Computed values

| compound | case | functional | remark | result |
|---|---|---|---|---|
| fluorinated wurtzite ZnO(10-10) with 11.9 F per nm² | Mo atom (bonded to 6 F, and to O of the surface) of intact adsorbed MoF6, 0.75 nm⁻² coverage | PBEsol ΔSCF on r2SCAN+rVV10 geometries | not checked against measurements; the surface is metastable, as it has a lower form; partly dissociated, with a bond stretched by over 18%; at best metastable, as a reacted form is lower; a bond of the surface opens; less sure, as electrons probably drifted into a level that the hole pulls down; less sure for a transition metal in a compound | core-level Mo 3d5/2 binding-energy shift (relative to Mo bonded to 6 F in gaseous MoF6) -2.61 eV |
| bare Pd(111) slab | Mo atom (in C5MoO5; bonded to 4 C and O, and to 2 Pd of the surface) of reacted Mo(CO)6 (split into C5MoO5 (on Pd) and CO (on Pd)), 0.95 nm⁻² coverage | RPBE ΔSCF on r2SCAN+rVV10 geometries | not checked against measurements; other products may be lower; less sure for a transition metal in a compound | core-level Mo 3d5/2 binding-energy shift (relative to Mo bonded to 6 C in gaseous hexacarbonylmolybdenum, after adding the adsorbate-free surface's work function) -1.98 eV |
| hydroxylated α-cristobalite SiO2(101) (single silanols, 4.9 OH/nm²) | Mo atom (in a molecule with no bond to the surface; bonded to 4 N) of intact adsorbed Mo(NMe2)4, 0.61 nm⁻² coverage | PBEsol ΔSCF on r2SCAN+rVV10 geometries | not checked against measurements; less sure for a transition metal in a compound | core-level Mo 3d5/2 binding-energy shift (relative to Mo bonded to 4 N in gaseous Mo(NMe2)4) 0.19 eV |
| bare (001) surface of C54-TiSi2 | Mo atom (in C6MoO5; bonded to 6 C) of reacted Mo(CO)6 (split into C6MoO5 (on Si and Ti) and O (on Si and Ti)), 0.64 nm⁻² coverage | RPBE ΔSCF on r2SCAN+rVV10 geometries | not checked against measurements; the thin slab distorts; the surface is metastable, as it has a lower form; other products may be lower; less sure for a transition metal in a compound | core-level Mo 3d5/2 binding-energy shift (relative to Mo bonded to 6 C in gaseous hexacarbonylmolybdenum, after adding the adsorbate-free surface's work function) -2.81 eV |